SiH2I adsorbed on Si-terminated C54-TiSi2(111) precovered with 8.8 Br per nm², 1.36 nm² cell by rev-vdW-DF2 (remark: the surface itself rearranges; an adsorbed state may be short-lived; the layer has a lower arrangement that the search missed; the search may have missed a lower arrangement of the layer; may include a further rebuilding of the surface; the layer is metastable) -> Bader net charge Q_ads 0.08 e, change in work function due to adsorption -0.04 eV, maximum harmonic vibrational wavenumber of the adsorbate 2179 cm^-1
RuH(PF3)2 adsorbed on the Ru/Si-terminated (110) facet of RuSi with CsCl-type structure at an Si precoverage of 12.3 per nm², 0.97 nm² of surface per periodic cell by rev-vdW-DF2 (remark: the surface itself rearranges) -> Bader net charge Q_ads -0.66 e, change in work function due to adsorption 0.30 eV, maximum harmonic vibrational wavenumber of the adsorbate 1695 cm^-1
CH3 adsorbed on Si-terminated IrSi(011) (axes b < a < c) precovered with 12.7 Si per nm², 1.57 nm² cell by rev-vdW-DF2 -> Bader net charge Q_ads -0.61 e, change in work function due to adsorption -0.14 eV, maximum harmonic vibrational wavenumber of the adsorbate 3022 cm^-1
Cl adatom on Co/Si-terminated CoSi(100) with 6.8 CH3 per nm² preadsorbed, 1.17 nm² of surface per periodic cell by rev-vdW-DF2 -> Bader net charge Q_ads -0.55 e, change in work function due to adsorption 0.37 eV, maximum harmonic vibrational wavenumber of the adsorbate 252 cm^-1
SiF2CH3 adsorbed on Si-terminated ZrSi2(021) (axes c < a < b) by rev-vdW-DF2 -> Bader net charge Q_ads -0.28 e, ΔWF on adsorption, 0.92 nm² per adsorbate -0.34 eV, maximum harmonic vibrational wavenumber of the adsorbate 3025 cm^-1
SiHCl3 adsorbate on F-modified α-cristobalite SiO2(101) (F: 4.9 nm⁻²), adsorbed as the whole molecule, 0.61 per square nanometre by r2SCAN+rVV10 -> sum of the net atomic Bader charges over the adsorbate 0.02 e, E_vac(after adsorption) − E_vac(before adsorption) -0.21 eV
CH3CHCHC adsorbed on the Al/Ru-terminated RuAl(110) surface by rev-vdW-DF2 -> Bader net charge Q_ads -0.74 e, ΔWF on adsorption, 1.01 nm² per adsorbate -0.49 eV, maximum harmonic vibrational wavenumber of the adsorbate 3024 cm^-1
HI on Al-terminated theta-phase CuAl2(001) with a preadsorbed iodine density of 6.8 × 10¹⁴ atoms/cm², 1.46 nm² of surface per periodic cell by rev-vdW-DF2 -> Bader net charge Q_ads -0.03 e, change in work function due to adsorption 0.12 eV, maximum harmonic vibrational wavenumber of the adsorbate 2072 cm^-1
Cl adsorbed at the Si termination of PtSi(011) (b < a < c axis convention) in the presence of 5.1 pre-adsorbed Cl per nm², 1.58 nm² of surface per periodic cell by rev-vdW-DF2 (remark: the surface itself rearranges; the layer rearranges into a higher form than its reference, and a lower one may exist) -> Bader net charge Q_ads -0.71 e, change in work function due to adsorption 0.02 eV, maximum harmonic vibrational wavenumber of the adsorbate 341 cm^-1
BH3 adsorbed on the Ir(211) surface precovered with 12.8 × 10^14 F atoms/cm², 1.09 nm² of surface per periodic cell by rev-vdW-DF2 (remark: the layer rearranges into a higher form than its reference, and a lower one may exist) -> Bader net charge Q_ads 0.20 e, change in work function due to adsorption 0.11 eV, maximum harmonic vibrational wavenumber of the adsorbate 1953 cm^-1
CH3CH2CH2CH adsorbed on Al-terminated Ni2Al3(10-11) by rev-vdW-DF2 -> Bader net charge Q_ads -1.33 e, ΔWF on adsorption, 1.21 nm² per adsorbate 0.08 eV, maximum harmonic vibrational wavenumber of the adsorbate 3004 cm^-1
C2H2 on Al/Co-terminated CoAl(110) with 4.4 preadsorbed AlCl per nm², 0.91 nm² of surface per periodic cell by rev-vdW-DF2 -> Bader net charge Q_ads -1.26 e, change in work function due to adsorption -0.25 eV, maximum harmonic vibrational wavenumber of the adsorbate 2975 cm^-1